Within rVV10, ZrSSe [C2/m] is found to have a lowest optical phonon frequency at Γ (imaginary shown as negative) of 54.02 cm^-1.